{"formula": "Rh(acac)(CO)2 adsorbed on Al/Rh-terminated RhAl(110)", "case": "acac: acetylacetonate", "xc": "rev-vdW-DF2", "shortest bond from adsorbate Rh to surface Al [Å]": 2.41, "shortest bond from adsorbate Rh to surface Rh [Å]": 2.72, "shortest bond from adsorbate C to surface Rh [Å]": 1.97, "shortest bond from adsorbate O to surface Al [Å]": 1.94, "longest C-C bond length within the adsorbate [Å]": 1.51, "longest Rh-O bond length within the adsorbate [Å]": 2.25}